{"compound": "Ta13Ir12Cu2 intermetallic", "space_group": "I4/mmm, No. 139", "system": "(001)-oriented surface", "method": "DFT (r2SCAN)", "workfunction [eV]": 3.95}